fourth transition state in the aqueous cleavage of the Si-N bond of SiF3-NHCH3 (a cluster model of SiCN) by water (helped by H3PO4), 3 further explicit waters, etchant at 1 mol/L, associative path; at this point: Si-O breaks and H transfer by ωB97M-V/SMD//B3LYP-D4 => WBI of the Si–N bond to the leaving group 0.47, intrinsic atomic orbital (IAO) charge on the Si center 1.98 e, IAO partial charge of the leaving nitrogen atom -0.62 e
net deposition reaction HfBr4 (g) + 8 SiH2I2 (g) -> HfSi2 (s) + 4 SiI4 (g) + 2 SiBr2 (g) + 8 H2 (g) by RPBE//rev-vdW-DF2 (remark: this method missed its lab check, putting depositions too far uphill) => electronic contribution to the reaction energy 4.18 eV, ΔG_rxn (200 °C, each gas at 1 bar) 1.78 eV, ΔG_rxn (300 °C, each gas at 1 bar) 1.35 eV, ΔG_rxn (400 °C, each gas at 1 bar) 0.91 eV
bare Ag(111) surface, ordered monolayer of the phosphonic acid C18H39O3P (R-PO(OH)2 → RPO3* + H2, R = octadecyl), areal density 4.63 nm⁻², 1-molecule supercell by rev-vdW-DF2 (remark: this kind of calculation missed its lab check; such tilts were far too large) => polar angle of the tail axis measured from the substrate normal 38 °
a-In–Ga–Zn–O with cation ratio In:Ga:Zn = 2:1:3, O atom (bonded to 2 In and 1 Ga; 2.47 Å from the defect) at an O vacancy holding two H (charge 0; as two H on metals; the missing O was bonded to 3 In and 1 Zn; nearest metals In at 2.0 Å, Zn at 2.3 Å, In at 2.5 Å, In at 2.5 Å and Zn at 2.6 Å) by LAK on r2SCAN geometries (remark: such values missed their lab check; a learned potential made the glass) => ¹⁷O QCC (C_Q) 4.31 MHz
shorted capacitor of polar (Pca21) Hf0.5Zr0.5O2 (001) on Ti-ended TiN(111) and under Al(111), 8 cation planes thick, ordered alloy, rock-salt TiN and fcc Al strained to fit the film, abrupt single-domain model, polarization counted from cubic fluorite, polarized away from the top interface by PBEsol on r2SCAN+rVV10 geometries (remark: not checked against measurements; the top electrode is strained by up to 6.9%; an electrode reconstructed; the film became distorted at an interface) => Ez in the film (+z along the out-of-plane polarization) -4.6 MV/cm
(-111) HfF4, reaction Hf(acac)* + 3 F* → Hf vacancy + HfF3(acac)(g) at a top Hf atom (originally bonded to 6 F), in-plane supercell area: 1.78 nm2 by HSE06-D3(BJ)//r2SCAN+rVV10 (remark: not checked against measurements) => E_des(etch product) 3.37 eV
wurtzite GaN with Mg on 16.7% of the cation sites and Ti on 16.7% of the cation sites, (0001) film at 0% biaxial strain, one quasi-random Ga32Mg8Ti8N48 cell, uniform polarization reversal through the layered hexagonal structure by DFT (PBEsol) (remark: not checked against measurements) => polarization switching barrier 351.8 meV per formula unit, relative energy of the reversed state (initial state = 0, dopants not redistributed) 0.8 meV per formula unit, switched charge density along c divided by two (Ps) 127.0 μC/cm²
wurtzite GaN in P63mc, cadmium substitutional on gallium next to a vacancy on the nitrogen sublattice, charge 0, atom: Ga with 3 N at 1.93 to 1.94 Å, 2.0 Å from the defect by r2SCAN meta-GGA (remark: the vacancy's electrons may be shared out unevenly) => Ga Bader charge q (ground state) 1.30 e, change in Ga Bader charge relative to the perfect crystal -0.31 e
orthorhombic MoN in Pnma, oxygen interstitial, O_N plus the kicked-out N atom, p_H2O = p_H2 = 1 bar, competing compounds not considered by r2SCAN meta-GGA (remark: not checked against measurements; the defect's cell may have distorted, which slightly raises its energy; the lowest interstitial has a host atom off its site, which may take a high barrier to reach; in the undisturbed crystal it would dissolve less, bind to vacancies much more strongly and perhaps move faster) => base-10 logarithm of the solid solubility of oxygen at 100 °C in atoms per matrix atom -44.3, base-10 logarithm of the solid solubility of oxygen at 400 °C in atoms per matrix atom -25.4, base-10 logarithm of the solid solubility of oxygen at 800 °C in atoms per matrix atom -16.4
am-In2O3, In atom (neighbours O at 2.10, 2.12, 2.16 and 2.21 Å; H at 1.90 Å; nearest metal In at 3.28 Å; 1.9 Å from the defect) at interstitial H (charge -1; as H on metal; nearest metals In at 1.9 Å, In at 2.0 Å, In at 2.8 Å, In at 3.0 Å and In at 3.3 Å) by r2SCAN ΔSCF (remark: not checked against measurements; a learned potential made the glass; usually not the lowest form at this charge; without the cell's charged background, about 0.2 eV higher per unit of positive charge) => In 3d core-level shift (CLS) from the mean In binding energy in the pristine film -0.31 eV
zinc-blende GaAs in F-43m, N on As's site next to Sn on Ga's site, in its lowest form at each charge by r2SCAN meta-GGA => relaxation volume ΔV_rel of the -1 charge state, Fermi energy at the valence band edge -9.5 Å³, V_rel (q = -1, EF = CBM) -27.3 Å³, linear strain dependence of the formation energy under in-plane biaxial tension on (001), defect charge -1, Fermi level pinned at the valence band edge 49 meV/%, rate of change of the formation energy with uniaxial-stress tensile strain along [110], q = -1, Fermi energy at the valence band edge, lowest value over orientations -30 meV/%, maximum strain derivative of the defect formation energy over orientations, uniaxial tension along [110], charge state -1, Fermi level at the VBM 79 meV/%
PH3(a) → PH2(a) + H(a) on RuAl(110)-Al/Ru by optB88-vdW//rev-vdW-DF2 (remark: the same calculation in rev-vdW-DF2 missed its lab check; the saddle is mainly another motion than the bond's breaking) => barrier height from the adsorbed reactant to the transition state 0.09 eV, apparent activation energy relative to the gas-phase reactant -1.59 eV